{"formula": "amorphous In-Ga-Zn-O (In:Ga:Zn = 1:4:1)", "case": "O atom (bonded to 2 Ga and 2 Zn; 3.61 Å from the defect) at interstitial H (charge -1; as H on metal; nearest metals Ga at 1.6 Å, Ga at 2.9 Å, Ga at 3.1 Å, In at 3.2 Å and In at 3.2 Å)", "xc": "r²SCAN", "remark": "not checked against measurements; a learned potential made the glass; usually not the lowest form at this charge; includes a lasting rearrangement of the glass; without the cell's charged background, about 0.2 eV higher per unit of positive charge; with the core hole its sign may differ", "O 1s binding energy shift in the initial-state approximation, relative to the O mean in the pristine film [eV]": 0.63, "initial-state chemical shift of the O 1s XPS binding energy from the same atom's defect-free value [eV]": 0.00}
{"formula": "gaseous InCl2(NEt2)", "xc": "PBE0-D3(BJ)", "magnitude of the dipole moment [D]": 3.69, "highest occupied molecular orbital eigenvalue, ε_HOMO [eV]": -6.68, "computed E_gap (HOMO-LUMO) [eV]": 4.75, "ZPE [kJ mol⁻¹]": 369.0, "standard absolute molar entropy, 298 K [J/(mol K)]": 469, "harmonic frequency of the strongest IR band [cm⁻¹]": 3000}
{"formula": "amorphous InGaO_x (In/Ga = 1/1)", "case": "Ga atom (bonded to 5 O; 3.17 Å from the defect) at an O vacancy holding two H (charge +2; as one H on metal and a hydroxyl; the missing O was bonded to 1 In and 2 Ga; nearest metals In at 2.0 Å, Ga at 2.2 Å, Ga at 2.2 Å, Ga at 3.2 Å and In at 3.3 Å)", "xc": "r²SCAN", "remark": "such values missed their lab check; a learned potential made the glass; the structure isn't a minimum in HSE06", "NQCC C_Q for Ga-71 [MHz]": 20.1, "asymmetry ηQ of the quadrupole coupling tensor": 0.86}
{"formula": "amorphous In-Ga-Zn-O (In:Ga:Zn = 1:3:6)", "case": "In atom (neighbours O at 2.06, 2.07, 2.10, 2.13 and 2.24 Å; nearest metal Zn at 3.20 Å; 5.04 Å from the defect) at an O vacancy (charge +1; the missing O was bonded to 2 Ga and 1 Zn; nearest metals Ga at 1.7 Å, Zn at 2.6 Å, Zn at 3.1 Å, Ga at 3.2 Å and Zn at 3.5 Å)", "xc": "LAK on r2SCAN geometries", "remark": "not checked against measurements; a learned potential made the glass; the isotropic part lacks core polarization; this form is never the stable one in HSE06", "¹¹⁵In Fermi contact hyperfine coupling [MHz]": 224, "smallest-magnitude principal value of the ¹¹⁵In hyperfine tensor [MHz]": 219, "principal hyperfine parameter Aii of ¹¹⁵In (second largest in magnitude) [MHz]": 219, "principal value of A(¹¹⁵In) with the largest magnitude [MHz]": 234}
{"formula": "N loss from CH3N* to give CH3* and N* on the Si-terminated (210) facet of HfSi (axis convention b < c < a)", "xc": "RPBE//rev-vdW-DF2", "remark": "not checked against measurements", "ΔrE for separately adsorbed species [eV]": 0.41}
{"formula": "amorphous Si3N4 with 4.3 NH2 and 4.3 NH per nm²", "case": "tetrakis(dimethylamido)hafnium adsorbed on a full inhibitor layer of HCOOH (bound by HCOOH + NH2* → CHO2* + NH3; 4.3 per nm²), 1.16 nm² cell", "xc": "rev-vdW-DF2//r2SCAN+rVV10", "remark": "not checked against measurements; one patch of a glass that a learned potential made; the slab has a lower form", "energy change on adsorption of the intact molecule (negative if bound) [eV]": -0.87}
{"formula": "3C polytype of SiC (F-43m) in which antimony substitutes for 0.926% of the silicon atoms (4.5×10²⁰ dopants per cm³)", "case": "neutral dopants on a regular lattice, r2SCAN cell of the dopant-free crystal, SOC off", "xc": "LAK on r2SCAN geometries", "remark": "the same calculation in HSE06 missed its lab check", "rigid-band conductivity effective mass of the pure host at the same free-electron density [m_0]": 0.337, "bare plasma energy for the same number of electrons in the rigid bands of the undoped host [eV]": 1.35}
{"formula": "methylated a-SiO2 (SiOCH model) with 2.8 Si-CH3 and 1.4 OH per nm²", "case": "inhibitor layer of phenylphosphonic acid (bound by PhPO3H2 + OH* → PC6H6O3* + H2O), slab cell with a surface area of 1.45 nm²", "xc": "ωB97M-V//r2SCAN+rVV10", "remark": "r2SCAN+rVV10 missed its lab check on layers' densities and losses; another form might fill its gaps; one patch of a glass that a learned potential made; the slab may have a lower form; this layer may not form", "saturated surface coverage, with filling stopped when sites run out or the energy gain per further molecule is more than 0.6 eV below that of the first [molecules per nm²]": 0.7}
{"formula": "the aqueous oxidation of the Ge-H bond of GeF3-H by peracetic acid", "case": "3 further explicit waters, etchant at 1 mol/L, multistep oxidation", "xc": "r2SCAN-D4/SMD//B3LYP-D4", "remark": "this method missed its lab check; ωB97M-V's barriers for Ge and SiGe are far above those from measured etch rates", "Gibbs energy of activation at 25 °C taken as the largest increase from the reactants or any preceding minimum [kJ mol⁻¹]": 51.6, "log10(k_Eyring/s⁻¹) per bond at 25 °C with 1 mol/L etchant": 3.8}
{"formula": "substrate-free HfO2 film with a thickness of 4 cation layers, cut parallel to the (011) plane of the polar Pca21 crystal", "case": "polar axis along c, 3 H2O adsorbed on each surface and 1 H⁺ transferred from the positive to the negative surface per 37 Å² cell", "xc": "r2SCAN on r2SCAN+rVV10 geometries", "remark": "not checked against measurements", "surface energy (mean of both faces, relative to the crystal and free H2O at 0 K) [J/m^2]": -0.17, "formation energy relative to monoclinic P21/c bulk and gas-phase H2O at 0 K [meV per cation]": -36.0, "parent-crystal ΔE vs. bulk monoclinic (P21/c) [meV per cation]": 61.7, "ΔE per cell for H2O uptake by the bare film (ΔE < 0 is favorable) [eV]": -9.450}
{"formula": "Σ3 (111)[1-10] symmetric tilt CSL boundary in CsCl-type RuAl with Al substituted by Cl", "case": "1 solute atom per 0.62 nm²", "xc": "r²SCAN", "remark": "not checked against measurements", "minimum segregation energy over all sites, relative to a substitutional site in bulk RuAl (negative if bound) [eV]": -1.01}
{"formula": "otherwise adsorbate-free GaAs(110) surface", "case": "reaction PH2* → PH* + H* (decomposition of an adsorbed fragment; the group's H moves to a surface As atom that is three or more bonds from its site, and its P atom bonds to a surface Ga atom that is two bonds from its site) at two bonded surface atoms (Ga-PH2 and As-H), lateral cell area of 1.35 nm²", "xc": "HSE06-D3(BJ)//r2SCAN+rVV10", "remark": "r2SCAN+rVV10 missed its lab check on barriers", "energy barrier [eV]": 1.81, "reverse reaction barrier [eV]": 0.44}
{"formula": "gas-phase reaction BiCl3 + HF → BiFCl2 + HCl", "xc": "transition-state theory on ωB97M(2)//PBE0-D3(BJ)", "remark": "not checked against measurements; the barrier from the reactants' complex may be much higher", "log10(k_obs/s⁻¹) under pseudo-first-order conditions, 100 Pa co-reactant, 200 °C": -1.5, "log10(k_obs/s⁻¹) under pseudo-first-order conditions, 100 Pa co-reactant, 300 °C": -0.7, "log10(k_obs/s⁻¹) under pseudo-first-order conditions, 100 Pa co-reactant, 400 °C": -0.1}
{"formula": "the gas-phase reaction SnMe3F → SnMe3 + F", "xc": "a collision-limit estimate on r2SCAN-D4//PBE0-D3(BJ)", "remark": "not checked against measurements", "log10 of the upper limit to the high-pressure-limit rate constant (s⁻¹) at 200 °C": -39.6, "log10 of the upper limit to the high-pressure-limit rate constant (s⁻¹) at 300 °C": -29.7, "log10 of the upper limit to the high-pressure-limit rate constant (s⁻¹) at 400 °C": -22.7}
{"formula": "gas-phase dissociative electron attachment e⁻ + SbH2(OiPr) → SbH2 + OiPr⁻", "xc": "B2GP-PLYP-D3(BJ)//ωB97X-D3(BJ)", "remark": "not checked against measurements", "thermochemical threshold at 0 K [eV]": 1.04}
{"formula": "wurtzite GaN with Sc on 33.3% of the cation sites", "case": "(0001) film at -3% biaxial strain, one quasi-random Ga32Sc16N48 cell, uniform polarization reversal through the layered hexagonal structure", "xc": "LDA", "remark": "not checked against measurements", "barrier height for polarization switching [meV per formula unit]": 507.3, "energy offset of the reversed-polarization state from the starting state, without dopant migration [meV per formula unit]": 0.8}
{"formula": "aluminium", "sg": "Fm-3m, cubic", "case": "slip by 1/6[11-2] on (111), on the plane adjacent to an intrinsic stacking fault (twinning path)", "xc": "PBEsol on r2SCAN geometries", "remark": "not checked against measurements", "unstable stacking fault energy γ_usf relative to the perfect crystal, relaxed only along the fault normal [mJ/m²]": 221, "total fault energy after complete slip with respect to the perfect lattice (normal relaxation only) [mJ/m²]": 118}
{"formula": "otherwise H-terminated Si(110)", "case": "band of the Si-H stretch of SiH bonded to Ge and two Si (one mode per cell) at the reacting site before the step SiH2Cl2(g) → SiH2Cl* + Cl* (at two bonded surface atoms (bare Ge and bare Ge)), A_cell = 1.3 nm²", "xc": "r2SCAN+rVV10", "harmonic frequency [cm⁻¹]": 2129, "fundamental frequency in the Morse oscillator model [cm⁻¹]": 2048, "harmonic frequency with H replaced by D [cm⁻¹]": 1531}
{"formula": "a-In-Ga-Zn-O (In:Ga:Zn = 2:2:1) containing an F_i defect", "case": "charge state -1, fluoride ion, bond lengths F–Zn 2.09 Å, F–In 2.27 and 2.32 Å", "xc": "r²SCAN", "remark": "a learned potential made the glass", "highest local vibrational mode frequency of the defect (harmonic, frozen host) [cm⁻¹]": 320, "Bader partial charge on that fluorine [e]": -0.80}
{"formula": "gaseous ZnCl2(py)", "case": "name: dichloro(pyridine)zinc", "xc": "ωB97X-D3(BJ)", "Hirshfeld charge q(Zn) [e]": 0.47, "Hirshfeld charge on each Cl atom [e]": -0.35, "Hirshfeld charge on the pyridine ligand [e]": 0.24}
{"formula": "Rh(CH2CHCH2)3 + AlH(CH3)2 → RhH(CH2CHCH2)2 + Al(CH2CHCH2)(CH3)2 (gas-phase ligand exchange)", "xc": "ωB97X-D3(BJ)", "ΔS of reaction at 1 bar and 298 K [J/(mol K)]": 21.6, "zero-point energy correction to the reaction enthalpy [kJ mol⁻¹]": -0.8}
{"formula": "Hf0.5Zr0.5O2:Mg (Pca2₁, 3.12% cation-site substitution, 1.56% of O sites vacant for charge balance)", "case": "film orientation (111), biaxial strain 0%, one Zr16Hf15MgO63 SQS, switching path: uniform, polar ↔ spacer layer swap", "xc": "r²SCAN", "remark": "the same calculation in r2SCAN+rVV10 missed its lab check; real films switch at far lower fields", "intrinsic coercive field from the maximum slope of the switching path, forward [MV/cm]": 11.4, "intrinsic coercive field from the maximum slope of the switching path, backward [MV/cm]": 10.2}
{"formula": "polar o-HfO2 co-doped on the cation sublattice with Mg (6.25%) and Ta (12.5%)", "case": "zero stress, one Hf26Ta4Mg2O64 special quasirandom structure (SQS)", "xc": "r2SCAN+rVV10", "volume per cation [Å3]": 32.73, "mean displacement of the anions along the polar axis from the cubic fluorite positions [Å]": 0.276}
{"formula": "clean Ru(0001)", "case": "(benzene)(1,3-cyclohexadiene)ruthenium adsorbed on a full inhibitor layer of acetic acid (bound by AcOH → C2H3O2* + ½ H2; 7.6 per nm²), slab cell with a surface area of 1.57 nm²", "xc": "optB88-vdW//r2SCAN+rVV10", "remark": "not checked against measurements", "energy change on adsorption of the intact molecule (negative if bound) [eV]": -0.53}
{"formula": "Ni(111) surface reaction C2(ad) → 2 C(ad)", "xc": "harmonic transition-state theory on r2SCAN+rVV10//rev-vdW-DF2", "remark": "the same calculation in rev-vdW-DF2 missed its lab check on barriers", "base-10 logarithm of the forward reaction rate constant in s⁻¹ at 200 °C": -5.7, "base-10 logarithm of the forward reaction rate constant in s⁻¹ at 300 °C": -2.5, "base-10 logarithm of the forward reaction rate constant in s⁻¹ at 400 °C": -0.2, "log10 of the reverse reaction rate per site in s⁻¹ at unit coverages and 300 °C": 3.5}
{"formula": "amorphous In-Ga-Zn-O (In:Ga:Zn = 2:1:1)", "case": "O atom (bonded to 2 In and 1 Ga at 1.91 to 2.23 Å), pristine, quenched model 1", "xc": "HSE06 on r2SCAN geometries", "remark": "such values missed their lab check; a learned potential made the glass", "NQCC C_Q for ¹⁷O [MHz]": 4.33}
{"formula": "wurtzite GaN with Sr on 4.17% of the cation sites and Si on 4.17% of the cation sites", "case": "stress-free, one quasi-random Ga44Sr2Si2N48 cell", "xc": "r2SCAN+rVV10", "ECN(N)": 3.8, "mean bond length at N sites [Å]": 1.937}
{"formula": "vapor-phase GaH(NH2)2 splitting into neutral GaH(NH2) and NH2 fragments", "xc": "PBE0-D3(BJ)//ωB97X-D3(BJ)", "remark": "not checked against measurements", "BDE at 0 K [eV]": 3.75}
{"formula": "anatase titanium(IV) oxide", "case": "Sn_Ti defect, most favourable atomic arrangement for each defect charge", "xc": "r²SCAN", "remark": "not checked against measurements", "ΔV_rel (q = +1, EF = EV) [Å3]": 8.4, "V_rel (q = +1, EF = CBM) [Å3]": 7.9}
{"formula": "aluminium nitride", "sg": "P63mc, hexagonal", "case": "P on N's site at the prismatic stacking fault on (11-20), 1/2[1-101] shift, net charge 0 in units of the elementary charge", "xc": "HSE06 on r2SCAN geometries", "remark": "not checked against measurements", "segregation energy at the site closest to the fault plane (negative = bound) [eV]": -0.537}
{"formula": "amorphous InZnO_x (In/Zn = 1/2)", "case": "In atom (neighbours O at 2.09, 2.14, 2.21, 2.22, 2.23 and 2.33 Å; nearest metal Zn at 3.05 Å; 3.71 Å from the defect) at interstitial H (charge 0; as H on metal; nearest metals Zn at 1.7 Å, In at 2.2 Å, Zn at 2.3 Å, Zn at 2.7 Å and In at 3.2 Å)", "xc": "r²SCAN", "remark": "a learned potential made the glass; the structure isn't a minimum in HSE06; this form is never the stable one in HSE06", "s-channel spin population in the atom's projector augmented-wave sphere [electrons]": -0.001, "np↑ − np↓ within the atomic PAW sphere [electrons]": -0.001, "on-site d spin population (PAW sphere) [electrons]": 0.000}
{"formula": "gaseous ScCl3(OH2)", "case": "name: aquatrichloroscandium", "xc": "binary-encounter-Bethe (BEB) theory on Hartree-Fock orbitals with an ωB97M-V threshold", "remark": "not checked against measurements; Hartree-Fock's electronic state may differ from DFT's", "maximum total ionisation cross section by electron impact [Å²]": 14.5, "E(σ_max) for electron-impact ionization [eV]": 72}